First-principles data

Compound & Symmetry & Functional & Remark & Result \\
\hline
Sc2Se3 & R-3 & r2SCAN+D3(BJ) & - & directional harmonic mean hole mass ⟨1/m$_{h}$*⟩⁻¹ 0.339 m_0 \\
B2 Cd1 O4 & Cccm & SCAN+rVV10 & doubtful & directional harmonic mean hole mass ⟨1/m$_{h}$*⟩⁻¹ 1.692 m_0 \\
Al4PAsSb2 & P3m1 & rev-vdW-DF2 & - & directional harmonic mean hole mass ⟨1/m$_{h}$*⟩⁻¹ 0.249 m_0 \\
Ge3 S4 Se4 Si1 & Imm2 & rev-vdW-DF2 & doubtful & directional harmonic mean hole mass ⟨1/m$_{h}$*⟩⁻¹ 1.015 m_0 \\
TiIrBi & F-43m & PBEsol & - & directional harmonic mean hole mass ⟨1/m$_{h}$*⟩⁻¹ 0.378 m_0; Hill shear modulus 49.42 GPa; isotropic Young's modulus in the Voigt–Reuss–Hill (VRH) scheme 133.8 GPa; elastic stiffness coefficient c$_{11}$ 221.2 GPa; elastic stiffness coefficient c$_{12}$ 117.7 GPa; elastic stiffness coefficient c$_{44}$ 47.92 GPa \\
CaHgCl2 & R-3m & GLLB-SC & - & directional harmonic mean hole mass ⟨1/m$_{h}$*⟩⁻¹ 1.512 m_0 \\
S3 Te1 Zn4 & I$\bar{4}$2m & vdW-DF3-opt1 & - & directional harmonic mean hole mass ⟨1/m$_{h}$*⟩⁻¹ 0.297 m_0 \\
Ga2 S1 Si1 & I$\bar{4}$2d & PBEsol & doubtful & directional harmonic mean hole mass ⟨1/m$_{h}$*⟩⁻¹ 0.240 m_0 \\
Al1 Au1 S2 & Pccm & rVV10 & - & directional harmonic mean hole mass ⟨1/m$_{h}$*⟩⁻¹ 0.325 m_0; Hill shear modulus 16.82 GPa; isotropic Young's modulus in the Voigt–Reuss–Hill (VRH) scheme 42.40 GPa; isotropic Poisson ratio (VRH) 0.260 \\
Ga2Al2PSb3 & Pmm2 & r2SCAN & - & directional harmonic mean hole mass ⟨1/m$_{h}$*⟩⁻¹ 0.274 m_0 \\
F6 Pb1 Pd1 & R$\bar{3}$m & MS0 & doubtful & directional harmonic mean hole mass ⟨1/m$_{h}$*⟩⁻¹ 2.420 m_0 \\
Al1 Ba1 Ga1 Se4 & Ama2 & r2SCAN & - & directional harmonic mean hole mass ⟨1/m$_{h}$*⟩⁻¹ 0.732 m_0; maximum zone-centre vibrational frequency of the computational cell 392.6 cm⁻¹; enthalpy of mixing ΔH$_{mix}$ from the Cccm end members BaGa$_{2}$Se$_{4}$ and BaAl$_{2}$Se$_{4}$ 1.631 meV per atom \\